compound, system, theory, remark, ¹⁷O quadrupolar coupling constant C_Q [MHz]
glassy InGaZnO4, "O atom (bonded to 2 In and 2 Zn; 3.12 Å from the defect) at an O vacancy holding two H (charge +2; as one H on metal and a hydroxyl; the missing O was bonded to 3 In and 1 Zn; nearest metals In at 2.0 Å, In at 2.3 Å, In at 2.4 Å, Zn at 2.4 Å and Zn at 3.0 Å)", HSE06 on r2SCAN geometries, such values missed their lab check; a learned potential made the glass, 4.28